Simulation summary

Pb(C₂O₄)(OH)(H₂O)⁻ (aq), distorted seesaw, singlet, ligand bound by 2 carboxyl O; ligand, in any protonation state: oxalate; ωB97M-V/SMD//B3LYP-D4 with no outer waters; Wiberg bond order between lead and the coordinated carboxyl oxygen 0.29; Pb–OH Wiberg bond index 0.57; WBI for the Pb–O_water bond 0.14